1. LaLuN₂ (R-3m): HSEsol total magnetic moment per atom 0.00 μ_B/atom
2. LuHfO₂N (P3m1): HSE06 total magnetic moment per atom 0.00 μ_B/atom
3. NaMo₃S₆ (P6₃22): r²SCAN+rVV10 total magnetic moment per atom 0.00 μ_B/atom
4. MnCr₂Te₂Se₂ (R3m): r2SCAN total magnetic moment per atom 1.57 μ_B/atom
5. Cs₂Se (P4₂/mnm): r²SCAN+rVV10 total magnetic moment per atom 0.00 μ_B/atom
6. LuYCo6B4 (P6/mmm): r2SCAN total magnetic moment per atom 0.05 μ_B/atom
7. BaPtS (P6₃/mmc): r2SCAN total magnetic moment per atom 0.00 μ_B/atom
8. LaY₂Ge₆ (Imma): r2SCAN total magnetic moment per atom 0.00 μ_B/atom